Simulation summary

| Crystal | Case | Theory | Remark | Result |
|---|---|---|---|---|
| dehydrated amorphous SiO2 surface exposing strained silicon atoms and bearing 1.4 free OH groups per square nanometer | surface Si atom (bonded to 4 O, and to O of the adsorbate; 1.5 Å below the adsorbate-free surface's top heavy atom) beside intact adsorbed SiMe3(OEt), coverage 0.69 × 10¹⁴ cm⁻² | r2SCAN+rVV10 | one small patch, and a learned potential made the glass; the surface is metastable, as it has a lower form | minimum Si–O bond length 1.70 Å; maximum Si–O bond length 1.75 Å; Si–O bond length to the adsorbate 1.81 Å |
| Zn-Si co-doped h-BN-like GaN (12.5% Zn, 12.5% Si of cation sites), constrained to be planar | 0 GPa, Ga36Zn6Si6N48 quasirandom supercell, single configuration | r2SCAN+rVV10 | - | mean atomic charge of Ga from Bader analysis 1.70 e; mean atomic charge of Si from Bader analysis 3.12 e; mean atomic charge of Zn from Bader analysis 1.15 e; mean atomic charge of N from Bader analysis -1.81 e |